First-principles data

Compound & Case & Functional & Remark & Result \\
\hline
hexafluoroacetylacetone (enol) adsorbed on 4H-SiC(0001), with one H on each top Si atom & coverage 1.02 per nm², intact & r2SCAN+rVV10 & - & net atoms-in-molecules (Bader) charge on the adsorbate -0.04 e; shift in the local vacuum level above the surface upon adsorption 0.05 eV \\
the reaction Ni(CH3CH(CH2)CH3)(tmeda)Cl* → Ni(tmeda)Cl* + CH3CH(CH2)CH3* on Al/Ni-terminated NiAl(110) & tmeda: tetramethylethylenediamine & optB88-vdW//rev-vdW-DF2 & this method puts whole depositions too far uphill & ΔE_rxn (species adsorbed separately) -0.72 eV \\
ZnEt2 adsorbed on AlN(0001), with NH2 on three in four of the top Al atoms and NH3 on the rest & coverage 1.00 per nm², intact & r2SCAN+rVV10 & the slab has an unscreened polarization field & shortest adsorbate-surface Zn(ads)···N(surf) contact (non-bonded) 2.91 Å; maximum change in Zn–C bond length upon adsorption 0.014 Å \\
HF2⁻-mediated Si–N bond breaking in the SiF3-NHSiH3 cluster model of silicon nitride in water & 3 further explicit waters, etchant at 1 mol/L, associative path & PBE0-D3(BJ)/SMD//B3LYP-D4 & this method missed its lab check; ωB97M-V's Si-N barriers are far below those from measured etch rates & activation free energy at 25 °C (largest rise from the reactants or any earlier minimum, on or off the pathway) 26.5 kJ mol⁻¹; log10 of the per-bond transition state theory rate in s⁻¹ at 25 °C in 1 M etchant 8.2 \\
amorphous oxide with a metal composition of In:Ga:Zn = 3:1:1 & In atom (bonded to 7 O; 3.96 Å from the defect) at an O vacancy holding two H (charge 0; as two H on metals; the missing O was bonded to 2 In and 2 Zn; nearest metals Zn at 1.9 Å, In at 2.2 Å, Zn at 2.5 Å, In at 2.5 Å and Zn at 3.0 Å) & r²SCAN & such values missed their lab check, which had only other elements; a learned potential made the glass; the sign means little, as η is near 1 & QCC C_Q for In-115 146 MHz; EFG tensor asymmetry 0.95 \\
HfCl4 adsorbed on hydroxylated monoclinic HfO2(-111), with 2.3 terminal OH and 2.3 bridging OH per nm² & coverage 0.76 per nm², intact & HSE06-D3//r2SCAN+rVV10 & not checked against measurements; partly dissociated, with a bond stretched by over 18%; at best metastable, as a reacted form is lower in r2SCAN+rVV10; a bond of the surface opens & binding energy to the surface (negative if bound) -3.42 eV \\
*AlCl2 + *CuCl → *AlCl3 + *Cu on Al-terminated θ-phase CuAl2(001) & - & r2SCAN+rVV10//rev-vdW-DF2 & this method puts whole depositions too far uphill; the surface itself rearranges & ΔE_rxn (species adsorbed separately) -0.13 eV \\
the gas-phase dissociative ionization e⁻ + GaF3(NCMe) → GaF3 + MeCN⁺ + 2 e⁻ & NCMe: acetonitrile & ωB97M-V//ωB97X-D3(BJ) & not checked against measurements & thermodynamic threshold energy at 0 K 13.02 eV \\